DFT results

## CoMg2Cl6 [P-31m, no. 162]
r²SCAN+U+rVV10 results
Co 3d orbital occupancy per atom: 7.2
VBM-referenced center of mass of the occupied Co 3d partial DOS: -2.65 eV
Cl 3p orbital occupancy per atom: 5.7
VBM-referenced center of mass of the occupied Cl 3p partial DOS: -1.81 eV

## GaRh2SrGe [P4/nmm, no. 129]
r2SCAN results
spectral width of the indefinite-permittivity range: 0.00 eV
average interband contribution to Im(ε) in the 800–2500 nm range: 39

## 1H-AlCaSi [P-6m2, no. 187]
r2SCAN results
incompressibility: 61 GPa

## MnCaCsBr5 [C2/c, no. 15]
r²SCAN with spin–orbit coupling results
magnetic anisotropy energy density: 0.022 MJ/m³
E_MAE: 0.040 meV per magnetic atom

## K2RaIrO4 [I-4m2]
r2SCAN results
K 3p orbital occupancy per atom: 5.9
VBM-referenced center of mass of the occupied K 3p partial DOS: -13.51 eV
Ir 5d orbital occupancy per atom: 6.6
VBM-referenced center of mass of the occupied Ir 5d partial DOS: -3.86 eV
O 2p orbital occupancy per atom: 5.1
VBM-referenced center of mass of the occupied O 2p partial DOS: -3.04 eV

## La4C5Cl2 [C2/m, no. 12]
r2SCAN results
orbital-resolved DOS at EF for La 5d (eV⁻¹ per La atom): 0.56
orbital-resolved DOS at EF for La 4f (eV⁻¹ per La atom): 0.12
orbital-resolved DOS at EF for C 2p (eV⁻¹ per C atom): 0.22
orbital-resolved DOS at EF for Cl 3p (eV⁻¹ per Cl atom): 0.024

## Tm2NdCs3Se6 [C2/m, no. 12]
r²SCAN+rVV10 shifted to the HSE06 gap results
index of refraction at 589 nm for light polarized perpendicular to the ab-plane: 2.36
refractive index nb at 589 nm: 2.46
index of refraction for a-polarized light (589 nm): 2.46

## Ag2OF3 [P-1, no. 2]
r²SCAN+rVV10 results
magnetization M: 0.00 μ_B/atom

## Ni2YSb2 [P4/nmm, no. 129]
r2SCAN results
imaginary part of the interband dielectric function at 3 eV: 10
imaginary part of the interband dielectric function at 5 eV: 8.0

## Co3Fe [P63/mmc, no. 194]
r2SCAN results
heat of formation: 0.06 eV per atom

## Pt8PdW2 [C2/m, no. 12]
r2SCAN results
Bader volume averaged over W sites: 12.5 Å^3
Bader volume averaged over Pd sites: 14.2 Å^3
Bader volume averaged over Pt sites: 16.1 Å^3

## In2CoTeO8 [Cmmm, no. 65]
r²SCAN+U results
Te 5s orbital occupancy per atom: 0.7
tellurium 5s band centre (filled states only, Fermi level at zero): -9.54 eV
Te 5p orbital occupancy per atom: 1.2
tellurium 5p band centre (filled states only, Fermi level at zero): -5.42 eV
O 2p orbital occupancy per atom: 4.9
oxygen 2p band centre (filled states only, Fermi level at zero): -2.50 eV

## GdFrPo2 [R-3m, no. 166]
r²SCAN+rVV10 results
effective mass of electrons in the (001) plane: 0.53 m_0
electron mass parallel to the c-axis: 0.76 m_0

## C10H13N5OS [C2, no. 5]
r2SCAN results
Eg (r2SCAN, no SOC): 3.18 eV

## CrTi2Te6 [C2/m]
r²SCAN+rVV10 results
second-order elastic constant C46: 9.0 GPa

## IrFeKO6 [C2, no. 5]
r²SCAN+U results
average Bader charge of K: 0.90 e
average Bader charge of Fe: 1.95 e
average Bader charge of Ir: 2.42 e
average Bader charge of O: -0.88 e

## MgRuTaO6 [P42nm]
r2SCAN results
Bader volume averaged over Mg sites: 4.6 Å^3
Bader volume averaged over Ru sites: 9.7 Å^3
Bader volume averaged over Ta sites: 9.0 Å^3
Bader volume averaged over O sites: 12.7 Å^3

## NdPtSb [P63mc]
r2SCAN results
remark: metallic, and in good metals electrons carry most of the heat
B/G: 2.47
speed of longitudinal sound waves: 3.76 km s⁻¹
transverse sound velocity: 1.93 km s⁻¹
average sound speed v_avg: 2.16 km s⁻¹
Debye temperature: 222 K
lower limit of lattice thermal conductivity: 0.50 W/(m·K)

## C8H12N8O5 [P-1, no. 2]
r²SCAN+rVV10 results
ΔE(VB1–VB2): 0.00 eV

## Pd2SrF8 [C2/m, no. 12]
r2SCAN results
heat of formation: -2.17 eV per atom

## VKCsS3 [C2/m, no. 12]
r²SCAN+rVV10 results
magnetization M: 0.00 μ_B/atom

## Bi2La4N [I4/mmm, no. 139]
r²SCAN+rVV10 results
colour parameter L*: 65
CIELAB a*: -2
CIELAB b*: 1
C* value in CIELAB color space: 3

## Rb3LuV2O8 [P-3m1]
HSE06 results
theoretical Eg (direct): 5.12 eV
theoretical fundamental gap including spin–orbit effects: 4.94 eV

## Al2V4CN [P-3m1, no. 164]
r2SCAN results
second-order elastic constant C11: 352 GPa
second-order elastic constant C12: 76.5 GPa
second-order elastic constant C13: 126 GPa
second-order elastic constant C33: 355 GPa
second-order elastic constant C44: 159 GPa
second-order elastic constant C14: -3.8 GPa

## BiSnSe [R3m]
r²SCAN+rVV10 results
reflectivity at 450 nm: 55 %
reflectivity at 550 nm: 53 %
reflectivity at 633 nm: 50 %
reflectivity at 650 nm: 51 %

## ZnNi6W [P4/mmm, no. 123]
r2SCAN results
imaginary part of the interband dielectric function at 3 eV: 19
imaginary part of the interband dielectric function at 5 eV: 6.9

## FrIF2 [R-3m, no. 166]
r²SCAN with spin–orbit coupling results
spin splitting ΔEVB: 0.00 meV
VB spin-splitting coefficient α: 0.00 eV Å
spin-orbit-induced spin splitting in the conduction band: 0.00 meV
conduction-band spin-splitting coefficient α: 0.00 eV Å

## HgZnBr4 [I41/a]
r²SCAN+rVV10 shifted to the HSE06 gap results
RI at 589 nm (polarization ⊥ c): 2.10
c-axis refractive index at 589 nm: 2.09

## Cs2NpBr4Cl2 [C2/m]
r²SCAN+U results
VBM-referenced center of mass of the occupied Br 4p partial DOS: -1.11 eV
Cl 3p orbital occupancy per atom: 5.4
VBM-referenced center of mass of the occupied Cl 3p partial DOS: -1.68 eV

## Cu4Pd15Rh [P4/mmm, no. 123]
r2SCAN results
orbital-resolved DOS at EF for Rh 4d (eV⁻¹ per Rh atom): 1.73
orbital-resolved DOS at EF for Pd 4d (eV⁻¹ per Pd atom): 1.11
orbital-resolved DOS at EF for Cu 3d (eV⁻¹ per Cu atom): 0.21

## C14H38N4NiO10 [P-1]
r²SCAN+rVV10 results
B/G: 3.10
speed of longitudinal sound waves: 4.20 km s⁻¹
transverse sound velocity: 1.99 km s⁻¹
average sound speed v_avg: 2.24 km s⁻¹
Debye temperature: 337 K
lower limit of lattice thermal conductivity: 1.2 W/(m·K)

## Sn6PdBa [P4/mmm, no. 123]
r2SCAN results
unscreened free-carrier plasma energy ħω_p: 4.31 eV
lowest volume plasmon energy Ep: 11.97 eV
plasmonic FOM (−Re ε/Im ε) at 633 nm: 0.21
percentage of solar radiation absorbed by an opaque slab: 35 %
visible transmittance T_vis at a film thickness of 10 nm: 17 %
spectral width of the indefinite-permittivity range: 0.00 eV